{"formula": "MnN2Se2", "sg": "P-3m1", "case": "+1.5% biaxial strain in the (0001) plane", "xc": "rev-vdW-DF2", "net moment [μB per atom]": 0.55}